DFT results

crystal & case & functional & remark & change in forward barrier height due to zero-point energy, for hydrogen [eV] & ΔZPE of the forward barrier for D [eV] & zero-point correction to the reverse barrier with hydrogen [eV] & zero-point vibrational energy correction to the reverse activation barrier, deuterium isotope [eV] & ZPE(final state) − ZPE(initial state), H isotope [eV] & zero-point energy correction to the reaction energy, with deuterium [eV] \\
\hline
normal near-interfacial Si-Si bond in a nitrided-SiO$_{2}$-on-Si structure ((001) orientation) & 1.2 Å into the Si from interface 1, total charge 0, reaction: Si-Si + H2O → Si-OH + H-Si & DFT-r2SCAN & one path at one site in one model; only H's modes are counted; not checked against measurements & -0.184 & -0.130 & -0.074 & -0.052 & -0.110 & -0.078 \\